Computed values

Within r2SCAN, chlorine at the selenium position in Ag2BaSiSe2Te2 (C2, monoclinic) (1 out of 8) is found to have a computed maximum gap around the Fermi energy of 0.798 eV and a computed occupied-unoccupied gap of 0.000 eV. Within HSE06+D3(BJ), bismuth at the sulfur position in Ga4Se3S (C2/m, monoclinic) (1 out of 4) (remark: doubtful) is found to have a computed maximum gap around the Fermi energy of 0.962 eV.